Simulation summary

| formula | symmetry | method | net moment [μB per atom] |
|---|---|---|---|
| Mo2CoGa3 | P4132, cubic | LDA | 0.0 |